Calculated properties

crystal	space group	case	functional	remark	result
ZnHfF6	R-3	-	r²SCAN	without LO-TO splitting	top zone-centre optical mode 652 cm⁻¹
Cs2Sr2SbAsO6	P-3	-	Boltzmann equation in r2SCAN	-	fraction of the phonon thermal conductivity carried by interband tunneling at 300 K (r2SCAN BTE) 15.20 %; lattice thermal conductivity anisotropy ratio κ$_{max}$/κ$_{min}$ at 300 K (BTE, r2SCAN) 3.48; lattice thermal conductivity along the least conductive direction at 300 K (BTE, r2SCAN) 0.46 W/mK; average frequency-normalised phonon linewidth at 300 K (Boltzmann transport, r2SCAN) 3.22 %; mean phonon thermal conductivity at 300 K calculated with the r2SCAN functional 1.23 W/mK
Sr2Te5Cl2	P-4m2	-	rev-vdW-DF2	-	total magnetic moment per atom 0.00 μB/atom
InRhTeO$_{6}$	P4$_{2}$nm	(101) facet	r²SCAN	may be polar	surface energy 1.50 J/m2